| Formula | Space group | Method | Result | lab value |
|---|---|---|---|---|
| CoPtO2 | R-3m | r2SCAN+U | mass density 11.57 g/cm³; energy above the convex hull of competing phases -45 meV atom⁻¹; density of states at the Fermi level 0.09 per eV per atom | - |
| MgAl2Si2O8 | Cmce, No. 64 | r2SCAN | mass density 3.63 g/cm³; energy above the convex hull of competing phases 69 meV atom⁻¹; cohesive energy 6.24 eV atom⁻¹ | - |
| K2CeO3 | C2/m | r2SCAN | mass density 4.21 g/cm³; energy above the convex hull of competing phases -122 meV atom⁻¹; cohesive energy 5.01 eV atom⁻¹ | - |
| La11CuNb4O28 | P1 | r2SCAN | mass density 6.18 g/cm³; energy above the convex hull of competing phases 44 meV atom⁻¹; cohesive energy 6.83 eV atom⁻¹ | - |
| ZrGeSi2Te6 | R3, No. 146 | r2SCAN+D4 | mass density 5.23 g/cm³; energy above the convex hull of competing phases 18 meV atom⁻¹ | - |
| cubic AgIn5S8 | - | r2SCAN | mass density 4.84 g/cm³; energy above the convex hull of competing phases -13 meV atom⁻¹; cohesive energy 3.47 eV atom⁻¹ | Ag0.5In2.5S4 (alloy, spinel, Fd-3m): density 4.92 g/cm³ (X-ray density) |
| Ca18Mg5PtO24 | P-1, No. 2 | PBE0 | mass density 3.83 g/cm³ | - |
| K2Ba5F12 | P1, No. 1 | r2SCAN+rVV10 | mass density 4.08 g/cm³; energy above the convex hull of competing phases 75 meV atom⁻¹; cohesive energy 5.13 eV atom⁻¹ | - |